We ran MACE-MPA-0 (machine-learned potential) on Bi₄Ga₄CdS [R3m] and found that its formation energy from the elements is -0.1 eV atom⁻¹.
When Au₂Ni₂La₃ [C2/m] is calculated with HSE06, the formation energy from the elements is -0.6 eV atom⁻¹.
We ran PBEsol on SnGaAg₂Sr [Imm2] and found that its formation energy from the elements is -0.4 eV atom⁻¹.
We ran HSE06 on Zn₄YCd [P6/mmm] and found that its formation energy from the elements is -0.3 eV atom⁻¹.
We ran r2SCAN on Bi₂MgCaRb₂ [P4̄m2] and found that its formation energy from the elements is -0.8 eV atom⁻¹.
When ordered Sr₀.₅Ca₀.₅ZnCl₄ [I4̄] is calculated with SOGGA, the formation energy from the elements is -1.8 eV atom⁻¹.
We ran r2SCAN-L on TiAl2Si2 [P-3m1] and found that its formation energy from the elements is -0.1 eV atom⁻¹.
We ran HSE06 on Mg3Mn3Se4Te2 [P3m1] (remark: not the ground state; doubtful: it includes the strain energy of another functional's geometry) and found that its formation energy from the elements is -1.1 eV atom⁻¹.
When MgCu2GeTe4 [I-42m] is calculated with r2SCAN, the formation energy from the elements is -0.3 eV atom⁻¹.
When Ag₂GeS₂Te [Imm2] is calculated with PET-OMat-S (machine-learned potential), the formation energy from the elements is -0.2 eV atom⁻¹.
When AlAg₃B₈ [P6/mmm] is calculated with r2SCAN, the formation energy from the elements is 0.3 eV atom⁻¹.
We ran vdW-DF3-opt2 on GaAg₂SrS₄ [I4̄2m] and found that its formation energy from the elements is -0.9 eV atom⁻¹.
We ran PBEsol on ZrLiNO [Pmmn] and found that its formation energy from the elements is -2.2 eV atom⁻¹.
We ran LDA on SnInCuMg [P3m1] and found that its formation energy from the elements is 0.0 eV atom⁻¹.
When ThCdAg₂Te₄ [P2/m] is calculated with PET-MAD-S 1.6 (machine-learned potential), the formation energy from the elements is -0.6 eV atom⁻¹.
We ran HSE06 on Cd3ZnS3Te [R3m] and found that its formation energy from the elements is -0.7 eV atom⁻¹.
We ran PET-OMAD-S (machine-learned potential) on ordered Mg₀.₅Zn₀.₅Se [I4̄2d] and found that its formation energy from the elements is -0.9 eV atom⁻¹.
When AlCoPtTa [P4mm] is calculated with PET-OMat-S (machine-learned potential), the formation energy from the elements is -0.6 eV atom⁻¹.
We ran HSE06+D3(BJ) on ordered Hf₀.₇₅Zr₀.₂₅S₁.₂₅Te₀.₇₅ [P3m1] (remark: doubtful: it includes the strain energy of another functional's geometry) and found that its formation energy from the elements is -1.5 eV atom⁻¹.
When Zn₂Pd₂MgBa [P3̄m1] is calculated with PET-OMAD-S (machine-learned potential), the formation energy from the elements is -0.5 eV atom⁻¹.
When ZnGaNO [Pca21] is calculated with SevenNet-l3i5 (machine-learned potential), the formation energy from the elements is -1.0 eV atom⁻¹.
When Hf₂PbSrO₆ [Imm2] is calculated with HSE06, the formation energy from the elements is -3.0 eV atom⁻¹.
We ran rSCAN on Pt2AgZn [Pmm2] (remark: doubtful: it includes the strain energy of another functional's geometry) and found that its formation energy from the elements is -0.2 eV atom⁻¹.
When Al₅InP₄As₂ [P3m1] is calculated with HSE06, the formation energy from the elements is -0.6 eV atom⁻¹.
When Zn₂Mg₃Au [Amm2] is calculated with r2SCAN+D4 (remark: doubtful: it includes the strain energy of another functional's geometry), the formation energy from the elements is -0.2 eV atom⁻¹.
We ran SevenNet-0 (machine-learned potential) on MoNb₇Ta₄ [I4/mmm] and found that its formation energy from the elements is -0.1 eV atom⁻¹.
When Al₄GaN₂As₃ [R3m] is calculated with r2SCAN, the formation energy from the elements is -0.5 eV atom⁻¹.
We ran optB88-vdW on ordered AlAs₀.₂₅Sb₀.₇₅ [Pmm2] and found that its formation energy from the elements is -0.3 eV atom⁻¹.
When Ga3Al2AsN2P2 [Cm] is calculated with PBEsol, the formation energy from the elements is -0.4 eV atom⁻¹.
When LiHfIrSi [F-43m] is calculated with LDA, the formation energy from the elements is -0.9 eV atom⁻¹.
We ran r2SCAN on ZnAgPd [I4mm] and found that its formation energy from the elements is -0.3 eV atom⁻¹.
When SnIn₂CdAs₄ [I4̄2m] is calculated with SG4, the formation energy from the elements is -0.1 eV atom⁻¹.